Simulation summary

CaCuBi (P63/mmc), (10-13) surface / r²SCAN / γ_surf 0.69 J/m²
(010) orthorhombic Fe₂CuGe₂ surface (Pmma, orthorhombic) / r²SCAN / γ_surf 1.45 J/m²
(001) tetragonal V₈Co surface (I4/mmm, tetragonal) / r²SCAN / γ_surf 2.69 J/m²
TmMn4Si2 (Cmmm), (061) surface / r²SCAN / γ_surf 1.77 J/m²
Sc2Ir (Fd-3m), (211) surface / r²SCAN / γ_surf 1.58 J/m²
(401) monoclinic As₂TeSe₂ surface (C2/m, monoclinic) / r²SCAN+rVV10 / γ_surf 0.22 J/m²
(111) monoclinic Ho₂GaSi surface (P2₁/m, monoclinic) / r²SCAN / γ_surf 1.23 J/m²
(114) tetragonal Al₂TeSe₂ surface (I4₁md, tetragonal) / r²SCAN (remark: may be polar) / γ_surf 0.58 J/m²
C15 CaPt2 (Fd-3m), (111) surface / r²SCAN / γ_surf 1.40 J/m²
(112̄0) rhombohedral PrNiO₃ surface / r²SCAN / γ_surf 1.35 J/m²
(202̄3) hexagonal HfCuGa surface (P6₃/mmc, hexagonal) / r²SCAN / γ_surf 1.89 J/m²
(010) orthorhombic Ba₃SiI₂ surface (Fddd, orthorhombic) / r²SCAN+rVV10 / γ_surf 0.37 J/m²
Hg3Te2Br2 (I213), (310) surface / r²SCAN+rVV10 / γ_surf 0.35 J/m²
(101̄1) rhombohedral RbBiSe₂ surface (R3̄m, rhombohedral) / r²SCAN+rVV10 / γ_surf 0.43 J/m²
(011̄1) trigonal CoAl₂F₉ surface (P3̄m1, trigonal) / r²SCAN / γ_surf 0.77 J/m²
(100) tetragonal AgCuI₂ surface (I4̄2d, tetragonal) / r²SCAN+rVV10 / γ_surf 0.24 J/m²
P2Cl4 (P-1), (10-1) surface / r²SCAN+rVV10 / γ_surf 0.12 J/m²
(010) monoclinic Ti₅NbC₅ surface (C2/m, monoclinic) / r²SCAN / γ_surf 1.74 J/m²
(213̄0) β-thorium disilicide surface / r²SCAN / γ_surf 0.98 J/m²
monoclinic SbI (antimony monoiodide) (C2/m, monoclinic), (001) surface plane / r²SCAN+rVV10 / γ_surf 0.14 J/m²
tetragonal Sr₃SiO₅ (tristrontium silicate) (I4/mcm, tetragonal), (101) surface plane / r²SCAN (remark: may be polar) / γ_surf 1.38 J/m²
cubic Mg₂Si (magnesium silicide) (Fm3̄m, cubic), (331) surface plane / r²SCAN / γ_surf 0.85 J/m²
(101) tetragonal AgCuZnGeTe₄ surface (I4̄, tetragonal) / r²SCAN / γ_surf 0.35 J/m²
(130) orthorhombic Sr₂CdAs₂ surface (Cmc2₁, orthorhombic) / r²SCAN+rVV10 / γ_surf 0.78 J/m²